First-principles data

Calculations on one impact of a neutral 25 eV Ar atom on α-cristobalite SiO2(101) with 4.9 single silanols per nm², after adding 4.9 HCl per nm² (incident along the normal, aimed at a point 0.1 Å from the highest Si atom, on a line that passes 1.42 Å from Cl 2.3 Å above the top and 0.07 Å from H 0.8 Å above the top, slab at 0 K, at the moment of the greatest force on the projectile) with r²SCAN molecular dynamics (remark: the total energy wasn't well conserved; one trajectory, not a mean) yield a projectile kinetic energy of 17.33 eV.